We ran r²SCAN on LaAuAl₃ (I4mm) and found that its average volume per atom is 20.9 Å3/atom. We ran the study of doping limits (r²SCAN, against HSE06's band edges) on ZnBeS₂ (R3m) and found that its n-type Fermi-level limit below E_C is 0.89 eV. When As on Se's site in KLiSe (P4/nmm) is calculated with r²SCAN+rVV10, against HSE06's band edges, the depth of the defect's deepest level from the nearer band edge is 1.62 eV, the E_C − E_D is 3.26 eV and the dopant acceptor ionisation energy from the valence-band edge is 1.62 eV. When a (211)-oriented Ho₃PbN surface (Pm3̄m) is calculated with r²SCAN, the γ_surf is 1.14 J m⁻². We ran r²SCAN on Ba₂NdSbO₆ (R3̄) (remark: 4f moments left out) and found that its magnetization M is 0.00 μB/atom. We ran r²SCAN on ordered Cd₀.₁₂₅Zn₀.₈₇₅S (F4̄3m) and found that its B_0 is 75 GPa. When the (113) surface of Ba8Ag7SnTe8F8 (F222) is calculated with r²SCAN+rVV10, the γ_surf is 0.51 J m⁻². When CaSn(BO3)2 (R-3) is calculated with HSE06, the calculated direct band gap is 6.29 eV, the mass density is 4.16 g/cm^3 and the formation energy with respect to competing phases is -13 meV/atom. Experiment gives it a density of 4.2 g/cm³ (nordenskiöldine). We ran PBEsol on a (511̄)-oriented η2-CuAl surface and found that its E_vac − E_F is 4.65 eV. When Ti₂SnC MAX phase (face: (0 0 1)) is calculated with r²SCAN, the E_surf of the energetically most favourable (001) termination is 1.30 J m⁻² and the work function of the most stable (001) termination is 5.04 eV. When a (0001)-oriented Ti₂VC₂ surface (R3̄m) is calculated with r²SCAN, the γ_surf is 1.95 J m⁻². We ran r²SCAN on MgAg₄In (C2/m) and found that its average volume per atom is 18.2 Å3/atom.